Computed values

the third transition state in the aqueous cleavage of the Si-O bond of Si(OH)2F-OSi(OH)3 (a cluster model of SiO2) by NH3, 3 further explicit waters, etchant at 1 mol/L, associative path; at this point: 3 H transfers by ωB97M-V/SMD//B3LYP-D4 → Si-O Wiberg bond order (bond to the leaving group) 0.49, partial charge on the central Si from IAO population analysis 1.84 e, q_IAO(leaving O) -0.99 e